CaN(3 1 -1) surface [C2/m], outermost layer Ca, subsurface CaN$_2$, from the bulk band edges; HSE06 hybrid DFT; ionization potential: 3.04 eV
BaPd$_2$S$_4$(2 0 1) surface [P2$_1$/m], outermost layer S (out of 3 S), subsurface S, 2 S (out of 3 S) and BaPd, from the bulk band edges; r2SCAN meta-GGA; ionization potential: 5.17 eV
ScF3 [Pm-3m], (110) surface, ending in half a plane of F over ScF, from the bulk band edges; HSE06 hybrid DFT; ionization potential: 13.05 eV
Y$_2$FeCrO$_6$(0 1 0) surface [P2$_1$/c], outermost layer 2 O, subsurface Y, from the bulk band edges; r2SCAN+U; ionization potential: 5.58 eV
Zn$_3$BeO$_4$(0 1 0) surface [Pmn2$_1$], outermost layer O, subsurface Zn, from the bulk band edges; r2SCAN meta-GGA; ionization potential: 6.63 eV
Na$_4$CdP$_2$(0001) surface [R-3m], outermost layer Na, subsurface P, from the bulk band edges; HSE06 hybrid DFT; ionization potential: 3.61 eV
SrLaAuTe$_2$S(1 0 0) surface [Cmcm], outermost layer SrLaAuTe$_2$S, subsurface SrLaAuTe$_2$S, from the bulk band edges; HSE06 hybrid DFT; ionization potential: 4.58 eV
CaYCuS$_3$(0 0 1) surface [Cmcm], outermost layer a half layer of CaCuS, subsurface S, from the bulk band edges; r2SCAN meta-GGA; ionization potential: 5.01 eV
NaDySe$_2$(10-14) surface [R-3m], outermost layer NaDySe$_2$, subsurface NaDySe$_2$, from the bulk band edges; r2SCAN+rVV10 (remark: 4f levels left out); ionization potential: 5.27 eV
MgZn$_2$BeO$_4$(1 1 0) surface [I-42m], outermost layer O, subsurface 2 Zn, from the bulk band edges; HSE06 hybrid DFT; ionization potential: 7.09 eV
BaCa$_2$P$_2$(10-10) surface [P-3m1], outermost layer a half layer of Ba, subsurface CaP, from the bulk band edges; r2SCAN+rVV10; ionization potential: 3.12 eV
Ba$_2$LaTaO$_6$(1 1 1) surface [P2$_1$/c], outermost layer 2 O, subsurface 2 O and O, from the bulk band edges; HSE06 hybrid DFT; ionization potential: 6.28 eV
SrCuTeF(1 0 2) surface [P4/nmm], outermost layer CuF, subsurface Te, from the bulk band edges; r2SCAN meta-GGA; ionization potential: 3.81 eV
lutetium thiophosphate(1 1 0) surface [P2$_1$/c], outermost layer S, subsurface 2 S, from the bulk band edges; HSE06 hybrid DFT; ionization potential: 7.08 eV
6H-ZnS [P63mc], (10-10) surface, ending in ZnS over ZnS, from the bulk band edges; r2SCAN meta-GGA; ionization potential: 6.60 eV [experiment: ZnS (phase not stated): ionisation energy 7.5 eV (photothreshold)]
ordered Cu$_3$Ta$_{0.5}$Nb$_{0.5}$S$_4$(1 0 0) surface [P-4m2], outermost layer a half layer of Cu$_2$S$_2$, subsurface CuTaS$_2$, Cu$_2$S$_2$ and CuNbS$_2$, from the bulk band edges; r2SCAN meta-GGA; ionization potential: 4.96 eV
Cu$_2$ZnSiSe$_2$S$_2$(0 0 1) surface [C2], outermost layer a half layer of Zn, subsurface Se, from the bulk band edges; HSE06 hybrid DFT; ionization potential: 5.77 eV
KLYF(1 0 0) surface [P2$_1$/c], outermost layer KF, subsurface F, from the bulk band edges; r2SCAN meta-GGA; ionization potential: 8.23 eV
Ca$_2$V$_3$O$_8$(3 1 -1) surface [C2/m], outermost layer 2 O, subsurface VO, from the bulk band edges; r2SCAN+U; ionization potential: 5.10 eV
Ba3P4 [Fdd2], (010) surface, ending in BaP over BaP2, from the bulk band edges; HSE06 hybrid DFT; ionization potential: 3.28 eV
Ba$_2$CuF$_6$(1 1 0) surface [Cmce], outermost layer F, subsurface Ba, from the bulk band edges; r2SCAN meta-GGA; ionization potential: 5.42 eV
Sr$_3$Mg$_2$Cu$_2$As$_4$(01-11) surface [P-3m1], outermost layer Sr (out of SrAs), subsurface Cu, As (out of SrAs) and As, from the bulk band edges; r2SCAN meta-GGA; ionization potential: 2.11 eV
ordered CuIn$_{0.5}$Al$_{0.5}$Te$_2$(0 0 1) surface [I-42m], outermost layer a half layer of Cu, subsurface 2 Te, from the bulk band edges; HSE06 hybrid DFT; ionization potential: 5.00 eV
KCu$_2$(SO$_4$)$_2$(OH)$_2$(2 0 -1) surface [C2/m], outermost layer O, subsurface SO and H, from the bulk band edges; HSE06 hybrid DFT; ionization potential: 9.74 eV